Calculated properties

We ran r²SCAN+U on DyCrO4 (space group I41/amd) (remark: 4f levels left out) and found that its theoretical band gap is 0.4 eV.

When orthorhombic Na₂CaZn₃As₄ (space group Imm2) is calculated with HSE06, the theoretical band gap is 0.2 eV.

When tetragonal Li₂GeSi (space group P4/mmm) is calculated with r2SCAN, the theoretical band gap is 0.0 eV.

When IrSeI (space group P213) is calculated with HSE06, the theoretical band gap is 0.0 eV.

We ran r²SCANh on rhombohedral Ra₂AcBiO₆ (space group R3̄) and found that its theoretical band gap is 3.5 eV.

We ran DD-r²SCANH with spin-orbit coupling on trigonal LiLuS₂ (space group P3̄m1) and found that its theoretical band gap is 3.4 eV.

When hexagonal cesium calcium chloride (CsCaCl₃) (space group P6₃/mmc) is calculated with GW (G₀W₀@r²SCAN), the theoretical band gap is 8.7 eV.

We ran HSE06 on tetragonal Cs₅(N₃)Se₂ (space group I4/mcm) and found that its theoretical band gap is 1.9 eV.

We ran HSE06 on RbFeTe2 (space group I-4m2) and found that its theoretical band gap is 0.9 eV.

We ran PBE on CdIBr (space group P3m1) and found that its theoretical band gap is 2.3 eV.

When rhombohedral Ca₃CrN₃ (space group R3̄) is calculated with HSE06, the theoretical band gap is 0.0 eV.

When monoclinic YHfNbO₆ (space group Pc) is calculated with r2SCAN, the theoretical band gap is 3.8 eV.